Simulation summary

[r2SCAN] In3Sc2AlN6 (P31m) (remark: doubtful: it includes the strain energy of another functional's geometry): enthalpy of formation = -0.93 eV per atom
[PBE] CoCu (C2/m, no. 12), ordered variant in C2/m: enthalpy of formation = 0.12 eV per atom
[PBE] YIn₂GaO₆ (R3, no. 146): enthalpy of formation = -2.06 eV per atom
[r2SCAN] Nb₂CuAl (Pmmm, no. 47): enthalpy of formation = -0.16 eV per atom